gas-phase reaction Ru2O2F8 → 2 RuOF4 | r²SCAN-D4//PBE0-D3(BJ) (remark: not checked against measurements) | reaction enthalpy for dissociation at 298 K 19.2 kJ/mol
β-gallium oxide, F–vacancy defect pair (F_O–V_Ga), charge 0, spin 1, on the Ga site with 4 O at a mean 1.84 Å and the O site with 3 Ga at a mean 1.91 Å, about C1 symmetry, nucleus: O with 2 Ga at 1.98 Å, with the most spin | HSE06 hybrid DFT | smallest-magnitude principal value of the ¹⁷O hyperfine tensor 44.6 MHz | principal component of A(¹⁷O) with the second-largest magnitude 45.8 MHz | ¹⁷O principal hyperfine coupling constant (largest in magnitude) -158 MHz | core contribution to the ¹⁷O Fermi contact term 58.2 MHz
Al₂O₃/GaN(0001), O atom (bonded to 3 Al at 1.73 to 1.89 Å; 2.2 Å from the defect's centre; 3.0 Å into the amorphous Al2O3 from the interface at the Ga face (0001) of GaN) at an O vacancy (charge 0; 3.6 Å into the amorphous Al2O3 from the interface at the Ga face (0001) of GaN) in a stack | PBEsol ΔSCF on HSE06 geometries (remark: atoms' shifts narrowly missed their lab check; one small model of the interface; the glass has partly ordered) | O 1s binding energy shift relative to the average inside the defect-free amorphous Al₂O₃ -0.67 eV | ΔE_init(O 1s) relative to the mean binding energy inside defect-free a-Al₂O₃ -0.49 eV | final-state shift ΔE_FS(O 1s) vs. the mean line inside a-Al₂O₃ without the defect -0.18 eV
amorphous oxide of In and Ga in the atomic ratio 1:1, In atom (bonded to 6 O; 3.23 Å from the defect) at an O vacancy (charge 0; the missing O was bonded to 1 In and 2 Ga; nearest metals Ga at 1.6 Å, In at 1.6 Å, Ga at 2.7 Å, Ga at 3.0 Å and In at 3.2 Å) | HSE06 on r²SCAN geometries (remark: such values missed their lab check, which had only other elements; a learned potential made the glass; the sign means little, as η is near 1) | QCC C_Q for In-115 195 MHz
gas-phase dissociation Ir(MeCp)(C2H4)2⁺ → Ir(MeCp)(C2H4) + C2H4⁺ | ωB97M-V//ωB97X-D3(BJ) (remark: not checked against measurements) | energy change on dissociation at 0 K 5.45 eV
tetragonal copper dialuminide (space group No. 140), vacancy-mediated Sn diffusion, on the Al sublattice, in a pair with one Al vacancy | r2SCAN meta-GGA (remark: not checked against measurements) | solute–vacancy binding enthalpy at 0 K (positive when the pair is bound) 0.24 eV
single nickel atom adsorbed on the Ni/Si-terminated (111) facet of Ni₃Si in the L12 phase, unreconstructed surface | DFT (PBEsol) (remark: not checked against measurements; uses lower magnetic states in which it wasn't relaxed) | effective formation energy (stoichiometric bulk reference, 300 °C) 1.32 eV
hydroxylated monoclinic ZrO2(-111), with 4.5 bridging OH per nm², reaction O-H* + MoO2Cl2 → O-MoO2Cl* + HCl at a full inhibitor layer of butylphosphonic acid (bound by BuPO3H2 + OH* → PC4H10O3* + H2O; 4.5 per nm²), less one molecule per cell,, 1.33 nm² cell, gas at 10 Pa | transition-state theory on r²SCAN+rVV10 (remark: not checked against measurements; from a constrained structure, not a true saddle; the reference layer relaxed to a lower form; with estimated vibrations) | Arrhenius E_a of the reaction from the adsorbed state at 400 °C 1.25 eV | log10 of the prefactor of the reaction from the adsorbed state in s⁻¹ at 400 °C 13.2 | lg(k/s⁻¹) for the reaction starting from the adsorbed state, 400 °C 3.9 | log10 γ (γ = reaction probability per collision) at 400 °C -7.7
Ge(100)-(2×1) with one OH and one H coadsorbed on each dimer in a non-alternating arrangement along the row, surface Ge atom (bonded to O and 3 Ge; 1.7 Å below the surface's top heavy atom; one of 4 alike) | r²SCAN+rVV10 | bond distance R(Ge–O) 1.80 angstrom | shortest Ge–Ge bond length 2.44 angstrom | d_max(Ge–Ge) 2.51 angstrom
gas-phase reaction Hf(NEtMe)4 → Hf(NEtMe)3 + NEtMe | PBE0-D3(BJ) | length of the Hf-N bond to the dissociating ligand before dissociation 2.050 angstrom | total Wiberg-Mayer bond order to the dissociating ligand 0.93 | relaxed force constant of the dissociating bond 283 N/m | net Bader charge on the leaving group in the reactant -0.62 e | non-ZPE-corrected dissociation energy to fragments in their unrelaxed geometries 413 kJ/mol
gas-phase dissociation InMe2(CH2tBu)⁻ → InMe(CH2tBu)⁻ + CH3 | ωB97M-V//ωB97X-D3(BJ) (remark: not checked against measurements) | energy change on dissociation at 0 K 1.70 eV
monoclinic tungsten trioxide (space group No. 14), C interstitial | r2SCAN meta-GGA (remark: a lower state may be missing) | number of unpaired spins in charge state +4 0.0 | number of unpaired spins in charge state +3 1
the gas-phase dissociation GeF(OH)3⁻ → GeF(OH)2 + OH⁻ | ωB97M-V//ωB97X-D3(BJ) (remark: not checked against measurements) | energy change on dissociation at 0 K 3.06 eV
hydrogenated amorphous silicon carbide (SiC:H) with 42% H (modelled as Si40C44H60), one H2O molecule, at one cell's lowest site, centred 2.45 Å from the nearest atom of the undisturbed glass, closest contact H to H 1.74 Å | rev-vdW-DF2 on r²SCAN+rVV10 geometries (remark: not checked against measurements; the glass is a bond-switching model) | solution energy E_sol (gas-phase reference, negative = bound) -0.34 eV
Ge-doped m-Hf₀.₅Zr₀.₅O₂ (P21/c), 6.25 cat% Ge, film constrained in plane to the (111) net of the polar phase, biaxially strained by 0%, own lowest-energy orientation, alloy modeled by one Hf₁₅Zr₁₅Ge₂O₆₄ SQS | r2SCAN meta-GGA (remark: not checked against measurements; the monoclinic phase is strongly distorted) | shortest edge length of the pseudo-cubic unit cell 5.070 angstrom | intermediate pseudocubic lattice parameter 5.172 angstrom | max(a_pc, b_pc, c_pc) 5.409 angstrom
intermediate formed during In–N scission of the InN model cluster InCl₂(H₂O)-NH₂ by aqueous HBr, 3 further explicit waters, etchant at 1 mol/L, its parts already together, a path on which the metal first binds the new group; at this point: with the bond whole and a new group other than water on the metal | ωB97M-V/SMD//B3LYP-D4 | Wiberg bond order (WBO) of the indium–nitrogen bond to the leaving group 0.33 | charge of the central In in Knizia's intrinsic atomic orbital scheme 1.17 e | leaving N atom charge (IAO) -0.81 e | WBI of the newly formed In–Br bond 0.67
dissociative electron ionization of gaseous Cu(allyl) to Cu⁺, an allyl radical and 2 electrons | CCSD(T)//ωB97X-D3(BJ) (remark: not checked against measurements) | thermodynamic threshold (T = 0 K) 9.69 eV
Ga dangling bond (backed by three N) with added H near the interface of SiO2 on the polar faces of GaN, depth 0.7 Å in the GaN, Ga-polar (0001) face against SiO₂, interface 1 | HSE06 hybrid DFT (remark: one site in one model; a lower structure may be missing; the passivant doesn't stay bonded at the defect; the defect moves or rebonds away from this site; its depth differs with its charge; not checked against measurements) | passivation energy referenced to molecular H₂ (negative = exothermic, E_F at mid-gap of GaN) 0.32 eV
gas-phase fragmentation of the MoO(NH₂)⁻ anion to O⁻ and neutral Mo(NH₂) | ωB97M-V//ωB97X-D3(BJ) (remark: not checked against measurements; a structure keeps a stray imaginary mode) | energy change on dissociation at 0 K 5.89 eV
amorphous SiBCN with 8% H (modelled as Si28B24N54C8H10), one CH4 molecule | PBE0-D3(BJ) on r²SCAN+rVV10 geometries (remark: not checked against measurements; the glass is a bond-switching model; for the intact gas, which may also react with the glass; in some cells counted from a lower form of the glass) | E_sol (most stable site, vs. free gas, < 0 if bound, median of 5 cells) -0.41 eV
the gas-phase dissociation NbO2 → NbO + O | B2GP-PLYP-D3(BJ)//ωB97X-D3(BJ) (remark: not checked against measurements) | bond strength (BDE, 0 K) 6.74 eV
[1-100] symmetric tilt grain boundary with (11-22) boundary plane in hcp Hf | RPBE (remark: not checked against measurements; the boundary is a wide layer) | work of separation 3.29 J/m²
Hf in place of Nb at the 180° domain wall on (11-20) in R3c LiNbO3, the Y wall, charge -1, defect at (0.5, 0.5, 0.5) of the non-polar parent's rhombohedral cell, one defect per 82 Å² of wall | r²SCAN on r²SCAN+rVV10 geometries (remark: not checked against measurements) | domain-wall motion barrier without the defect, for the same wall area 0.214 eV
decomposition of surface-bound CH₃CH(CH₃)OH to surface-bound CH₃CH(CH₂)OH and hydrogen adatom on Rh(111) | r²SCAN+rVV10//rev-vdW-DF2 (remark: the same calculation in rev-vdW-DF2 missed its lab check; the slab's lower magnetic state isn't used) | E_TS − E_IS, with the adsorbed reactant as initial state 0.63 eV | transition-state energy referenced to the vapor-phase reactant -0.40 eV
conversion of adsorbed MoO₂(NH₂)Cl₂ to adsorbed MoO₂(HCl)(NH)Cl on Mo/N-terminated β-Mo₂N(001) | RPBE//rev-vdW-DF2 | E_TS − E_IS, with the adsorbed reactant as initial state 1.43 eV
amorphous-phase InGaZnO₄, O atom (bonded to 3 In; 2.87 Å from the defect) at an O vacancy holding two H (charge 0; as two H on metals; the missing O was bonded to 2 In and 1 Ga; nearest metals In at 2.0 Å, Ga at 2.0 Å, In at 2.9 Å, Ga at 3.6 Å and Ga at 3.9 Å) | LAK on r²SCAN geometries (remark: such values missed their lab check; a learned potential made the glass; includes a lasting rearrangement of the glass; the sign means little, as η is near 1) | ¹⁷O quadrupole coupling constant (C_Q) -4.43 MHz
Bi at the Σ17(410)[001] STGB in fcc Cu, one impurity atom per 0.79 nm² | r2SCAN meta-GGA (remark: only its sign was checked against measurements) | Rice-Wang change in work of separation per solute atom, solute left in its as-cleaved position (negative if embrittling) -1.09 eV | change in ideal work of separation per area, solute remaining where cleavage leaves it -0.22 J/m²
gaseous RhCl2 | r²SCAN-D4//PBE0-D3(BJ) | ΔE(BS doublet − quartet) 23.0 kJ/mol
SiH₃SiH₂SiH₂* → SiH₃SiH₂* + SiH₂* on Si-terminated PtSi(011) (b < a < c) | rev-vdW-DF2 (remark: not checked against measurements) | reaction energy at infinite separation of the adsorbed species -0.48 eV
reaction Ti(CH3CH(CH2)CH3)CpCl2* + H* → TiCpCl2* + CH3CH(CH3)CH3* on Al-terminated Al3Ti(110) | rev-vdW-DF2 (remark: this method puts whole depositions too far uphill) | reaction energy at infinite separation of the adsorbed species -1.37 eV
amorphous oxide of In and Ga in the atomic ratio 1:2, Ga atom (bonded to 4 O; 3.84 Å from the defect) at an O vacancy (charge +2; the missing O was bonded to 1 In and 2 Ga; nearest metals Ga at 2.1 Å, In at 2.1 Å, Ga at 2.2 Å, Ga at 2.6 Å and Ga at 3.4 Å) | LAK on r²SCAN geometries (remark: such values missed their lab check; a learned potential made the glass; includes a lasting rearrangement of the glass) | nuclear quadrupole coupling constant C_Q of ⁷¹Ga 21.5 MHz
clean Mo(110), O atom (in C8H10O2Ru; bonded to C, and to Mo of the surface) of reacted tricarbonyl(2,3-dimethylbutadiene)ruthenium (split into C8H10O2Ru (on Mo) and CO (on Mo)), adsorption density 0.89 nm⁻² | r²SCAN+rVV10 (remark: other products may be lower) | bond distance R(O–C) 1.30 angstrom | adsorbate–surface O–Mo bond length 2.11 angstrom | vertical distance above the highest heavy atom of the adsorbate-free surface 2.1 angstrom